When the band of the Ge-N stretch of NH2 bonded to Ge (mixed with the wag of NH2 bonded to Ge; the higher in wavenumber of 2 such; one mode per cell) at the reacting site after the step NH3(g) → NH2* + H* (at the two atoms of one dimer (bare Ge and bare Ge)) on otherwise H-covered Si(001)-2×1 (2.4 nm² cell) is calculated with PBEsol (remark: not checked against measurements; the product may have lower forms), the infrared intensity per cell for polarization perpendicular to the surface is 0.1 km/mol.
When the band of the N-H stretch of NH2 bonded to Hf and Si (the lower in wavenumber of 2 such; one mode per cell) at the reacting site after the step N-H* + HfCl4 → N-HfCl3* + HCl on α-cristobalite SiO$_2$(101) surface with 4.9 NH$_2$/nm² (in-plane cell area of 1.6 nm²) is calculated with PBEsol (remark: not checked against measurements; one of several forms of this termination; the product may have lower forms; rough, from few k-points), the integrated IR absorption intensity per cell, summed over both in-plane polarisations is 330 km/mol.